Simulation summary

Formula  System  Method  Remark  Lowest-formation-energy charge state with the Fermi level at the valence band edge of amorphous Hf₀.₅Zr₀.₅O₂ [e]  Stable charge state at the CBM of amorphous Hf₀.₅Zr₀.₅O₂ [e]
an O vacancy with added N near the interface of amorphous Hf0.5Zr0.5O2 on amorphous SiO2  1.2 Å into the amorphous Hf0.5Zr0.5O2 from interface 1  TASK  one site in one model; shallow levels aren't counted; the passivant doesn't stay bonded at the defect; the defect moves or rebonds away from this site; includes a wider rearrangement of the stack; a more oxidized form may be more stable  5  -1